Formula; Symmetry; Theory; Remark; Formation energy [eV/atom]
trigonal ordered Mg0.25Hg0.25Zn0.5Te; P3m1; SCAN+rVV10; doubtful: it includes the strain energy of another functional's geometry; -0.47